With HSE06, we obtain for a C atom occupying a B lattice site complexed with a N vacancy in h-boron nitride in P6_3/mmc, #194 (experimental lattice parameters, charge state +1, Cs symmetry) a ⟨d(C–N)⟩ over 2 N neighbors of the defect C of 1.325 Å.